First-principles data

Na5InTe3 (P21/c) was studied in r2SCANh, where its magnetic moment equals 0.0 μB/atom.
Within DFT (r2SCAN), La4Ni3O10 (Cmce) (remark: the magnetic order is undecided) is found to have a magnetic moment of 0.2 μB/atom.
Na7O2(PO4) (Cc) was studied in DFT (PBEsol), where its magnetic moment equals 0.0 μB/atom.
NaSr5GeSe5 (P2) was studied in DFT (r2SCAN), where its magnetic moment equals 0.0 μB/atom.
Ra2PtAu2 (Cmcm) was studied in DFT (r2SCAN), where its magnetic moment equals 0.0 μB/atom.
Within DFT (r2SCAN), Y2HfSnW2O12 (Pc) is found to have a magnetic moment of 0.0 μB/atom.
Zr4C3 (C2/m) was studied in DFT (r2SCAN), where its magnetic moment equals 0.0 μB/atom.
Within DFT (r2SCAN), Eu3ClF6 (P63/m) (remark: the magnetic order is undecided) is found to have a magnetic moment of 2.0 μB/atom.
Within r2SCAN+D4, germanium monoselenide (GeSe) (Cmcm) is found to have a magnetic moment of 0.0 μB/atom.
NaPd2 (Fd-3m) was studied in DFT (r2SCAN), where its magnetic moment equals 0.0 μB/atom.
Within DFT (r2SCAN), TaHg2Ga (P4/mmm) is found to have a magnetic moment of 0.0 μB/atom.
Ba4Cu3O6(O2) (Cmcm) was studied in r2SCAN+U+rVV10, where its magnetic moment equals 0.0 μB/atom.
ordered Ga0.5Al1.5O3 (R3) was studied in hybrid DFT (HSE06), where its magnetic moment equals 0.0 μB/atom.
Within DFT (r2SCAN), MnIr3 (Pm-3m) is found to have a magnetic moment of 0.0 μB/atom.
Within DFT (r2SCAN), Sc4SeS2 (R-3m) is found to have a magnetic moment of 0.0 μB/atom.
Within DFT (r2SCAN), CsPt2CuSi (I4mm) is found to have a magnetic moment of 0.0 μB/atom.